crystal; system; theory; remark; segregation energy from substitutional solution in bulk copper (negative when the solute is bound) [eV]
fluorine at a Σ = 27 (115)[1-10] symmetrical tilt boundary in an fcc copper bicrystal; solute swapped for a Cu atom 3.1 Å from the plane of the boundary, one per 1.00 nm² of boundary area; r2SCAN; this method missed its lab check; -0.37